Relaxed structures from a DFT study of these cases:
- solid Fe(C17H31Si)2 (C17H31Si has SMILES CC(C)[Si]([C-]1C=CC(C)(C)C=C1)(C(C)C)C(C)C); molecular crystal
- gaseous Fe(C17H31Si)2 (C17H31Si has SMILES CC(C)[Si]([C-]1C=CC(C)(C)C=C1)(C(C)C)C(C)C)

They can include metastable forms, forms that only their symmetry keeps from distorting, and reference structures, such as a clean host or a free molecule. Many lattices were held, and may come from another functional.

The crystal (Fe(C17H31Si)2), relaxed in rev-vdW-DF2 with the lattice free:
{"group": "P-1", "cell": {"a": 9.805, "b": 11.243, "c": 16.863, "alpha": 94.97, "beta": 94.76, "gamma": 115.46}, "sites": [["C", "2i", 0.0036, 0.0321, 0.86], ["C", "2i", 0.042, 0.6727, 0.7819], ["C", "2i", 0.0442, 0.1523, 0.8238], ["C", "2i", 0.0487, 0.7552, 0.5267], ["C", "2i", 0.0545, 0.0482, 0.3495], ["C", "2i", 0.0645, 0.3568, 0.1532], ["C", "2i", 0.0826, 0.8207, 0.2014], ["C", "2i", 0.1049, 0.7424, 0.6118], ["C", "2i", 0.1198, 0.1709, 0.3155], ["C", "2i", 0.1432, 0.979, 0.366], ["C", "2i", 0.1487, 0.0426, 0.126], ["C", "2i", 0.1808, 0.4631, 0.9271], ["C", "2i", 0.1812, 0.6482, 0.6074], ["C", "2i", 0.1951, 0.8778, 0.0307], ["C", "2i", 0.1995, 0.5913, 0.3496], ["C", "2i", 0.2003, 0.783, 0.8151], ["C", "2i", 0.2259, 0.4662, 0.3495], ["C", "2i", 0.2297, 0.9022, 0.184], ["C", "2i", 0.2484, 0.9729, 0.11], ["C", "2i", 0.2608, 0.3863, 0.7376], ["C", "2i", 0.2649, 0.3201, 0.6547], ["C", "2i", 0.2707, 0.2054, 0.2946], ["C", "2i", 0.2904, 0.3985, 0.9219], ["C", "2i", 0.2927, 0.3262, 0.9948], ["C", "2i", 0.3145, 0.0574, 0.3889], ["C", "2i", 0.3223, 0.4744, 0.4282], ["C", "2i", 0.3499, 0.132, 0.3164], ["C", "2i", 0.3588, 0.1474, 0.4701], ["C", "2i", 0.359, 0.1025, 0.7543], ["C", "2i", 0.3836, 0.2036, 0.8278], ["C", "2i", 0.3934, 0.966, 0.3914], ["C", "2i", 0.3986, 0.524, 0.757], ["C", "2i", 0.4139, 0.0741, 0.1102], ["C", "2i", 0.4488, 0.6922, 0.1546], ["Fe", "2i", 0.1347, 0.0121, 0.2467], ["H", "2i", 0.0057, 0.177, 0.4739], ["H", "2i", 0.0145, 0.3803, 0.0991], ["H", "2i", 0.0349, 0.3423, 0.5053], ["H", "2i", 0.0562, 0.5814, 0.7647], ["H", "2i", 0.0625, 0.3881, 0.9273], ["H", "2i", 0.0666, 0.9955, 0.6431], ["H", "2i", 0.0668, 0.7452, 0.2413], ["H", "2i", 0.0758, 0.8037, 0.0276], ["H", "2i", 0.0843, 0.2698, 0.1343], ["H", "2i", 0.0861, 0.8787, 0.3825], ["H", "2i", 0.0882, 0.9938, 0.8703], ["H", "2i", 0.1, 0.5482, 0.5775], ["H", "2i", 0.1296, 0.5981, 0.3962], ["H", "2i", 0.143, 0.5959, 0.2914], ["H", "2i", 0.1447, 0.7929, 0.4911], ["H", "2i", 0.1564, 0.4023, 0.7337], ["H", "2i", 0.1719, 0.2189, 0.6385], ["H", "2i", 0.1765, 0.4417, 0.1738], ["H", "2i", 0.1804, 0.5185, 0.8763], ["H", "2i", 0.1813, 0.1409, 0.1072], ["H", "2i", 0.1835, 0.2374, 0.9937], ["H", "2i", 0.1936, 0.8423, 0.6394], ["H", "2i", 0.1956, 0.8774, 0.8337], ["H", "2i", 0.2036, 0.9341, 0.9793], ["H", "2i", 0.2128, 0.5338, 0.983], ["H", "2i", 0.2253, 0.6367, 0.667], ["H", "2i", 0.2386, 0.0296, 0.7395], ["H", "2i", 0.2488, 0.7569, 0.8686], ["H", "2i", 0.2564, 0.3797, 0.6075], ["H", "2i", 0.2634, 0.4771, 0.4807], ["H", "2i", 0.2664, 0.8245, 0.0238], ["H", "2i", 0.2779, 0.6848, 0.5721], ["H", "2i", 0.2813, 0.8022, 0.7709], ["H", "2i", 0.2957, 0.4674, 0.3007], ["H", "2i", 0.2999, 0.2114, 0.4718], ["H", "2i", 0.3095, 0.6814, 0.3627], ["H", "2i", 0.3116, 0.3912, 0.0517], ["H", "2i", 0.3177, 0.2822, 0.2556], ["H", "2i", 0.3261, 0.8894, 0.2123], ["H", "2i", 0.3263, 0.0859, 0.5194], ["H", "2i", 0.3511, 0.39, 0.4285], ["H", "2i", 0.3569, 0.1482, 0.8804], ["H", "2i", 0.3583, 0.8944, 0.3363], ["H", "2i", 0.3664, 0.9097, 0.4429], ["H", "2i", 0.3722, 0.7386, 0.1407], ["H", "2i", 0.3735, 0.3134, 0.6524], ["H", "2i", 0.3836, 0.2931, 0.997], ["H", "2i", 0.3904, 0.5849, 0.8095], ["H", "2i", 0.3947, 0.1519, 0.7009], ["H", "2i", 0.4065, 0.4791, 0.9222], ["H", "2i", 0.41, 0.5801, 0.7053], ["H", "2i", 0.4123, 0.6406, 0.2073], ["H", "2i", 0.4247, 0.1266, 0.0569], ["H", "2i", 0.4262, 0.0465, 0.7649], ["H", "2i", 0.4283, 0.616, 0.1033], ["H", "2i", 0.4308, 0.5662, 0.4373], ["H", "2i", 0.4554, 0.149, 0.164], ["H", "2i", 0.4575, 0.1521, 0.2928], ["H", "2i", 0.4815, 0.9751, 0.602], ["H", "2i", 0.483, 0.2113, 0.4819], ["H", "2i", 0.4893, 0.0242, 0.1079], ["H", "2i", 0.4942, 0.485, 0.2307], ["Si", "2i", 0.0457, 0.302, 0.3169], ["Si", "2i", 0.2457, 0.2823, 0.8234]]}

A free molecule (34 C, 1 Fe, 62 H and 2 Si atoms), relaxed in rev-vdW-DF2:
99
pbc="F F F"
H 0.283 4.408 1.214
H 1.83 4.986 1.891
H 1.505 5.141 0.141
H 3.99 3.706 1.409
H 3.649 3.98 -0.318
H 3.972 2.331 0.27
H 3.07 -3.097 0.697
H 3.184 -3.36 2.456
H 4.563 -2.647 1.569
H 2.974 0.211 3.498
H 3.142 -1.477 4.039
H 4.503 -0.666 3.224
H -1.153 -0.971 2.823
H -2.826 -1.54 2.667
H -2.161 -1.195 4.274
H -4.792 0.081 2.997
H -4.504 1.726 3.608
H -4.206 0.318 4.654
H -3.674 -1.228 -1.055
H -2.181 -1.178 -0.087
H -3.76 -1.357 0.713
H -5.395 0.657 0.853
H -5.357 0.634 -0.921
H -5.022 2.144 -0.045
H -1.688 4.15 0.094
H -3.254 3.611 -0.545
H -3.156 5.092 0.436
H -2.713 5.016 2.886
H -1.269 3.988 2.767
H -2.639 3.48 3.778
H 1.806 -4.028 -4.484
H 3.238 -3.164 -5.071
H 1.631 -2.419 -5.221
H 4.367 -3.435 -2.865
H 2.979 -4.272 -2.145
H 3.644 -2.822 -1.361
H -2.109 -1.162 -3.06
H -1.879 0.43 -3.821
H -1.441 0.178 -2.117
H 1.826 0.324 -4.213
H 0.334 1.235 -4.534
H 0.988 1.156 -2.884
H -0.283 -4.478 -3.826
H -1.478 -3.167 -3.877
H -1.815 -4.645 -2.948
H -0.579 -5.142 -0.766
H 0.951 -5.034 -1.656
H 0.711 -4.06 -0.188
H -2.047 1.203 3.819
H -2.917 1.114 -0.917
H -4.084 3.198 1.786
H 2.988 -1.432 -3.328
H -0.092 -1.243 -4.482
H -1.19 -2.841 -1.381
H 1.774 2.414 -1.354
H 2.461 2.044 2.713
H 4.062 0.359 0.859
H 0.821 -1.342 2.78
H -0.6 1.686 -1.12
H 0.153 1.245 3.121
H 3.042 0.003 -1.376
H -0.332 -1.838 0.618
C 1.362 4.493 1.022
C 3.488 3.285 0.522
C 3.462 -2.678 1.634
C 3.405 -0.766 3.239
C -2.169 -0.853 3.224
C -4.12 0.694 3.619
C -3.233 -0.855 -0.114
C -4.864 1.055 -0.027
C -2.762 4.066 0.33
C -2.37 3.968 2.828
C 2.267 -3.03 -4.562
C 3.412 -3.277 -2.334
C -1.437 -0.292 -3.111
C 0.834 0.572 -3.805
C -1.023 -3.926 -3.224
C 0.212 -4.444 -1.091
C 1.989 3.108 0.779
C 2.888 -1.272 1.891
C -2.666 0.596 3.127
C -3.375 0.67 -0.01
C -2.991 3.257 1.616
C 2.47 -2.402 -3.174
C -0.015 -0.678 -3.532
C -0.378 -3.324 -1.964
C 1.339 2.329 -0.351
C 1.725 2.126 1.908
C 3.179 -0.283 0.775
C 1.372 -1.222 1.84
C -0.001 1.889 -0.228
C 0.412 1.668 2.145
C 2.599 -0.474 -0.495
C 0.703 -1.481 0.618
C -0.546 1.589 1.071
C 1.345 -1.172 -0.634
Si -2.4 1.445 1.438
Si 0.83 -1.888 -2.321
Fe 1.215 0.498 0.663

A free molecule (34 C, 1 Fe, 62 H and 2 Si atoms), relaxed in rev-vdW-DF2:
99
pbc="F F F"
H 2.325 -0.019 3.951
H 3.566 1.239 4.192
H 1.902 1.497 4.791
H 1.836 3.65 3.563
H 2.05 3.735 1.798
H 3.452 3.414 2.853
H 0.778 2.625 -3.462
H 2.367 2.183 -4.136
H 2.135 3.783 -3.376
H 4.166 1.737 -0.905
H 4.286 1.689 -2.681
H 4.143 3.254 -1.844
H 2.013 -2.002 -1.471
H 1.196 -3.536 -1.822
H 2.963 -3.436 -1.931
H 3.061 -5.463 -0.357
H 1.301 -5.484 -0.144
H 2.364 -5.384 1.278
H -0.837 -3.812 -1.087
H -2.399 -3.159 -0.557
H -1.041 -2.056 -0.888
H -0.692 -5.36 0.999
H -2.316 -4.755 1.383
H -1.029 -4.681 2.606
H 0.641 -1.526 4.168
H -0.568 -2.808 3.957
H 0.738 -3.005 5.149
H 3.102 -3.379 4.455
H 3.176 -2.001 3.337
H 3.55 -3.637 2.754
H -4.542 2.996 -3.152
H -4.505 4.554 -2.308
H -4.945 3.078 -1.422
H -2.189 4.95 -3.139
H -2.064 3.373 -3.943
H -0.848 3.854 -2.738
H -2.339 -0.669 0.831
H -3.751 -1.04 -0.169
H -3.97 -0.523 1.52
H -3.217 3.103 1.091
H -3.74 1.827 2.213
H -2.047 1.901 1.679
H -4.739 0.785 -3.4
H -4.798 -0.283 -1.984
H -4.417 -0.948 -3.588
H -2.181 -0.457 -4.723
H -2.523 1.277 -4.576
H -0.99 0.622 -3.956
H 3.189 -3.136 0.486
H -1.445 -2.435 1.597
H 1.207 -4.362 3.097
H -2.575 3.852 -0.946
H -4.46 1.328 -0.144
H -2.329 -0.771 -2.287
H -0.09 2.172 2.481
H 3.758 1.517 1.093
H 2.095 3.595 -0.254
H 2.471 -0.12 -2.023
H -0.781 -0.167 1.962
H 3.227 -0.819 0.46
H -0.358 3.319 0.021
H 0.012 -0.55 -1.887
C 2.499 1.065 3.97
C 2.378 3.214 2.708
C 1.862 2.716 -3.312
C 3.808 2.204 -1.833
C 2.087 -3.092 -1.353
C 2.234 -5.04 0.24
C -1.306 -3.036 -0.462
C -1.238 -4.565 1.533
C 0.502 -2.619 4.142
C 2.887 -3.062 3.419
C -4.276 3.48 -2.198
C -1.92 3.89 -2.981
C -3.37 -0.359 0.607
C -3.087 2.039 1.348
C -4.258 -0.082 -2.922
C -2.067 0.417 -4.058
C 2.112 1.709 2.626
C 2.284 2.122 -1.956
C 2.209 -3.507 0.12
C -0.866 -3.17 1.002
C 1.403 -3.271 3.081
C -2.787 3.278 -1.872
C -3.421 1.109 0.171
C -2.755 0.163 -2.706
C 0.678 1.438 2.206
C 2.816 1.078 1.438
C 1.593 2.769 -0.767
C 1.799 0.7 -1.744
C 0.272 0.119 1.887
C 2.518 -0.252 1.072
C 0.203 2.612 -0.6
C 0.41 0.441 -1.645
C 1.221 -0.818 1.347
C -0.474 1.45 -1.12
Si 0.958 -2.695 1.311
Si -2.36 1.475 -1.375
Fe 1.103 0.957 0.21
